First-principles data

| Crystal | Symmetry | Case | Theory | Remark | Result |
|---|---|---|---|---|---|
| Sc4SbTeS3 | #8 | - | DFT-PBEsol | - | electronic density of states near the Fermi level (within about 0.4 eV) 0.325 states/eV per atom; ΔE_mix vs. C2/m Sc4SbTe4 and C2/m Sc4SbS4 4.692 meV/atom |
| In5As2Sb3 | Cm | - | optB88-vdW | - | computed energy gap between occupied and unoccupied states 0.000 eV |
| intermetallic Au2AgZn | #166 | (11-20) surface, 13.1 Å film | r²SCAN+SOC | doubtful: it includes the strain energy of another functional's geometry | surface energy σ 1.06 J/m2 |
| silver tin selenide (Ag2SnSe3) | #8 | neutral Se vacancy defect (next to 2 Ag and 2 Sn), 36-atom cell | DFT (r2SCAN) | - | mean outward NN displacement Δr around the defect 0.125 angstrom; maximum host-atom displacement Δr_max 0.666 angstrom |